First-principles data

When a C atom (in a molecule with no bond to the surface; bonded to H, 2 C and Ru; one of 5 alike) of intact adsorbed (2,4-dimethylpentadienyl)(ethylcyclopentadienyl)ruthenium on amorphous SiO₂ with a surface OH density of 4.1 nm⁻² (adsorbed at an areal density of 0.69/nm²) is calculated with HSE06 ΔSCF on r²SCAN+rVV10 geometries (remark: its lab check passed, but had no case like this; one small patch, and a learned potential made the glass; the surface is metastable, as it has a lower form), the core-level C 1s binding energy (from the vacuum level of the adsorbate-free surface, calibrated to one measured line) is 289.97 eV.
When a C atom (bonded to H, 2 C and Mg; one of 5 alike) of intact adsorbed MgCp2 on bare, unpassivated (110) NiAl (adsorbed at an areal density of 1.08/nm²) is calculated with RPBE ΔSCF on r²SCAN+rVV10 geometries (remark: its lab check passed, but had no case like this; partly dissociated, with a bond stretched by over 18%), the core-level C 1s binding energy (from the Fermi level, calibrated to one measured line) is 284.20 eV.
When a C atom (bonded to 2 H and 2 C; 4.1 Å above the adsorbate-free surface's top heavy atom) of intact adsorbed Ru(EtCp)2 on p(2×2)-O/Ir(111) (0.25 ML, fcc hollow) (adsorbed at an areal density of 0.98/nm²) is calculated with r²SCAN ΔSCF on r²SCAN+rVV10 geometries (remark: its lab check passed, but had no case like this; partly dissociated, with a bond stretched by over 18%; the hole is probably overscreened in this small cell; a charge-transfer final state, so the main line may lie higher), the core-level C 1s binding energy (from the Fermi level, calibrated to one measured line) is 285.84 eV.
When a C atom (in CHF3, which has no bond to the surface; bonded to H and 3 F) of reacted CF3 (turned into CHF3 (with H from the slab, with no bond to the surface)) on Ru(0001) fully covered with fcc-site H (adsorbed at an areal density of 0.99/nm²) is calculated with r²SCAN ΔSCF on r²SCAN+rVV10 geometries (remark: its lab check passed, but had no case like this; other products may be lower), the core-level C 1s binding energy (from the Fermi level, calibrated to one measured line) is 292.00 eV.
We ran HSE06 ΔSCF on r²SCAN+rVV10 geometries on a C atom (bonded to 3 H and Si; one of 3 alike) of intact adsorbed SiMe3Cl on amorphous Al₂O₃ surface with F at an areal density of 7.2 atoms/nm² (adsorbed at an areal density of 0.90/nm²) (remark: its lab check passed, but had no case like this; one small patch, and a learned potential made the glass; the surface is metastable, as it has a lower form) and found that its core-level C 1s binding energy (from the vacuum level of the adsorbate-free surface, calibrated to one measured line) is 290.36 eV.
When a C atom (bonded to 3 H and C; C-C 1.50 Å) of intact adsorbed acetone on bare Mo(110) (coverage 0.89 per nm²) is calculated with RPBE ΔSCF on r²SCAN+rVV10 geometries, the core-level C 1s binding energy (from the Fermi level, calibrated to one measured line) is 284.68 eV.
We ran HSE06 ΔSCF on r²SCAN+rVV10 geometries on a C atom (in C4H10Ga; bonded to 3 H and C; one of 2 alike) of reacted GaEt3 (split into C4H10FGa (with F from the slab, with no bond to the surface) and C2H5 (on Si)) on Si(100)-(2×1), with one F on each dimer atom (coverage 0.85 per nm²) (remark: its lab check passed, but had no case like this; other products may be lower) and found that its core-level C 1s binding energy (from the vacuum level of the adsorbate-free surface, calibrated to one measured line) is 290.58 eV.